First-principles data

When SrTi2HfO6 in P-6m2 (on the lattice of SrAl2HfO6) is calculated with DFT (PBEsol), the net spin moment is 0.18 Bohr magnetons per atom.